[r2SCAN+rVV10] La1 Sb5 Y4 in Immm, #71: Sb 5p PDOS per atom integrated over occupied states = 3.9, normalized first moment of the occupied Sb 5p projected density of states about E_F = -2.12 eV
[hybrid DFT (HSE06)] Na1 Ni1 O6 W1 Yb1 in P2₁, #4: calculated band-gap energy = 4.20 eV
[DFT (r2SCAN)] Sr2PtAu3Sn4 in P-4m2, 119Sn Mössbauer spectrum: average isomer shift relative to CaSnO₃ or SnO₂ = 1.96 mm/s
[r2SCAN+U] Cs1 F12 K2 V3 in P1̄, #2: closest V–F contact distance = 1.86 Å, closest K–F contact distance = 2.51 Å, closest Cs–F contact distance = 2.80 Å